Computed values

With HSE06//r2SCAN+rVV10, we obtain for the removal of one surface atom as GaCl3(g) on Cl-substituted β-Ga2O3(010) (rearranged, initially clean, 2.9 O replaced per nm², 2 Cl per replaced O) (surface area of 1.37 nm² per cell) (remark: not checked against measurements; a rebuilt layer, which a real surface needn't reach; an upper bound) a lowest removal energy found among the sites, with any ligands supplied by the surface of 2.81 eV.
Calculations on the removal of one surface atom as Cu(g) on initially bare Cu(111), after adsorbing 18.2 S per nm² (0.66 nm² cell) with RPBE//r2SCAN+rVV10 (remark: not checked against measurements; a rebuilt layer, which a real surface needn't reach; an upper bound) yield a lowest removal energy found among the sites, with any ligands supplied by the surface of 3.50 eV.
Calculations on the removal of one surface atom as SiF2(g) on Si(111) with one H on every top Si atom after H→F exchange of 7.8 per nm² (surface area of 1.15 nm² per cell) with r2SCAN+rVV10 (remark: not checked against measurements; an upper bound) yield a lowest removal energy found among the sites, with any ligands supplied by the surface of 5.18 eV.
Calculations on the removal of one surface atom as H2O(g) on initially clean, siloxane-capped alpha-quartz SiO2(0001) after adsorption of 3.5 × 10¹⁴ HBr molecules/cm² (surface area of 1.44 nm² per cell) with rev-vdW-DF2//r2SCAN+rVV10 (remark: not checked against measurements; a rebuilt layer, which a real surface needn't reach; an upper bound) yield a lowest removal energy found among the sites, with any ligands supplied by the surface of 1.38 eV.
With rev-vdW-DF2//r2SCAN+rVV10, we obtain for the removal of one surface atom as GeF2(g) on HF-covered Ge(100), 1.6 molecules/nm² adsorbed on the clean p(2×2) buckled-dimer reconstruction (surface area of 1.28 nm² per cell) (remark: not checked against measurements; an upper bound) a lowest removal energy found among the sites, with any ligands supplied by the surface of 2.54 eV.
With r2SCAN+rVV10, we obtain for the removal of one surface atom as InF3(g) on initially bare (110)-oriented InP after a surface uptake of 6.1 × 10¹⁴ HF/cm² (surface area of 1.47 nm² per cell) (remark: not checked against measurements; an upper bound) a lowest removal energy found among the sites, with any ligands supplied by the surface of 4.84 eV.
Calculations on the removal of one surface atom as AlF2(g) on F adsorbed on clean Al(110), coverage 4.4 nm⁻² (surface area of 0.90 nm² per cell) with RPBE//r2SCAN+rVV10 (remark: not checked against measurements; a rebuilt layer, which a real surface needn't reach; an upper bound) yield a lowest removal energy found among the sites, with any ligands supplied by the surface of 2.87 eV.
Calculations on the removal of one surface atom as RuBr3(g) on Br adsorbed on clean Ru(0001), coverage 4.0 nm⁻² (surface area of 0.76 nm² per cell) with RPBE//r2SCAN+rVV10 (remark: not checked against measurements; an upper bound) yield a lowest removal energy found among the sites, with any ligands supplied by the surface of 7.39 eV.
Calculations on the removal of one surface atom as InF3(g) on rearranged configuration of the OH-covered amorphous InGaZnO4 surface after exchange of 3.4 OH groups per nm² for F (surface area of 1.16 nm² per cell) with RPBE//r2SCAN+rVV10 (remark: not checked against measurements; an upper bound; one patch of a glass that a learned potential made) yield a lowest removal energy found among the sites, with any ligands supplied by the surface of 4.02 eV.
Calculations on the removal of one surface atom as HfBr4(g) on structurally rearranged, initially clean (001) face of monoclinic HfO2 that has adsorbed 5.7 HBr molecules per square nanometer (surface area of 1.05 nm² per cell) with RPBE//r2SCAN+rVV10 (remark: not checked against measurements; a rebuilt layer, which a real surface needn't reach; an upper bound) yield a lowest removal energy found among the sites, with any ligands supplied by the surface of 1.02 eV.
Calculations on the removal of one surface atom as AlCl3(g) on (0001)-oriented AlN with NH2 (θ = 0.75) and NH3 (θ = 0.25) on separate top Al atoms, after Cl-for-NH2 substitution at an areal density of 9.0 × 10¹⁴ cm⁻² (surface area of 1.00 nm² per cell) with RPBE//r2SCAN+rVV10 (remark: not checked against measurements; an upper bound; the polar slab has an unscreened field) yield a lowest removal energy found among the sites, with any ligands supplied by the surface of 1.72 eV.
Calculations on the removal of one surface atom as Pt(g) on I adsorbed on clean Pt(111), coverage 3.7 nm⁻² (surface area of 0.80 nm² per cell) with RPBE//r2SCAN+rVV10 (remark: not checked against measurements; an upper bound) yield a lowest removal energy found among the sites, with any ligands supplied by the surface of 5.29 eV.